Calculated properties

[DD-PBE0 on HSE06 geometries] diamond cubic Si [Fd-3m], Sn on Si's site next to a vacancy of Si, charge -1, spin 1/2, about C2h symmetry, nucleus: Si with 4 Si at 2.35 to 2.36 Å, 3.89 Å from the atom with the most spin, mean of 4 alike (remark: sensitive to the k-mesh): Voronoi atomic spin population ρ = 0.016 electrons